Task: estimate the AFQMC on cohesion (against r2SCAN) result for ZnMo2O7 (R-3).
Answer: correction by AFQMC to the cohesive energy -0.05 eV per atom

Task: estimate the r2SCANh result for Cu2FeAlO4 (R-3m, no. 166).
Answer: largest atomic moment 3.97 μB and magnetisation 0.69 T